compound, symmetry, case, theory, remark, result
monoclinic HfO2, -, "F(i)-Nb(Hf) associate, charge +1, spin 1/2, about C1 symmetry, nucleus: Hf with 7 O at 2.06 to 2.27 Å and 1 F at 2.23 Å, 2.2 Å from the atom with the most spin", DFT-HSE06, the isotropic part lacks core polarization, ¹⁷⁷Hf principal hyperfine coupling constant (smallest in magnitude) -6.42 MHz; ¹⁷⁷Hf HFC principal value A_ii (second largest in magnitude) -9.33 MHz; ¹⁷⁷Hf HFC principal value A_ii (greatest in magnitude) -9.99 MHz
short-circuited Pt(111)/wurtzite AlN(0001)/Pt(111) capacitor, -, "8 cation planes thick, fcc Pt strained to fit the film, abrupt single-domain model, with 1/3 N removed and 1/3 O added for each outermost cation at its top interface, polarized away from the top interface", LDA on r2SCAN+rVV10 geometries, not checked against measurements; an electrode reconstructed; an electrode reconstructed in the reference capacitor, change in conduction band offset at the top electrode relative to the stoichiometric interface -0.10 eV
CdTe, F-43m, "Ag interstitial at the Cd-core 30° Shockley partial dislocation, Burgers vector 1/6⟨112⟩, line along ⟨110⟩, glide plane (111), core structure: glide set, unreconstructed, one defect per 18.5 Å of line", HSE06 on r2SCAN geometries, not checked against measurements, "equilibrium charge state q at the dislocation core for E_F = E_VBM + E_g/2 1 e; stable q (bulk site, E_F − E_V = E_g/2) 1 e"
vapor-phase protonolysis Rh(C5H4Et)(CO)2 + CH3CH2OH → Rh(CH3CH2O)(CO)2 + C5H5Et, -, EtCpH: 1-ethylcyclopentadiene, transition-state theory with Eckart tunneling on PBE0-D3(BJ)//ωB97X-D3(BJ), the same calculation in ωB97M-V missed its lab check on rates, log10(k_∞/cm³ molecule⁻¹ s⁻¹) at 100 °C -29.9; log10(k_∞/cm³ molecule⁻¹ s⁻¹) at 200 °C -25.9; log10(k_∞/cm³ molecule⁻¹ s⁻¹) at 300 °C -23.9; log10(k_∞/cm³ molecule⁻¹ s⁻¹) at 400 °C -22.6
ordered In0.5Al0.5P, P-4m2, Cl(i), DFT-HSE06, a lower state may be missing; a charge may not be stable; this method missed its lab check on levels, 0–0 transition energy for hole capture starting from charge state -1 1.36 eV; lattice relaxation energy for hole capture by the -1 charge state 1.15 eV
β-Ga2O3, C2/m, "Be on Ga's site next to a vacancy of O, on the Ga site with 6 O neighbours at a mean 2.00 Å and the O site with 3 Ga neighbours at a mean 1.87 Å, net spin 1 μB at charge 0 and 0 μB at charge -1, in a metastable form at charge 0", DD-r2SCAN, one charge is never the lowest (negative U); the host also self-traps holes; such values missed their lab check, free-to-bound emission linewidth at 0 K (hole capture in charge state -1) 0.54 eV
bare InAs(110), -, "band of the As-Si stretch of Si bonded to As and three C (one mode per cell) at the reacting site after the step SiMe3(NMe2) → SiMe3* + NMe2*, in-plane cell area of 1.6 nm²", rev-vdW-DF2, not checked against measurements; the product may have lower forms, IR intensity per cell from the dynamic dipole normal to the surface 6.3 km/mol
wurtzite GaN, P63mc, "Be(Ga)-As(N) associate, charge +1, Cs symmetry, local vibrational mode: the 7th highest of 7, in a phonon gap", DFT-r2SCAN, "its lab check passed, but had no case like this; the structure may be metastable in r2SCAN; the structure changed as it relaxed", harmonic vibrational wavenumber 383 1/cm; harmonic LVM frequency for ¹⁵N instead of ¹⁴N at one nitrogen located 1.71 Å from the defect beryllium 379 1/cm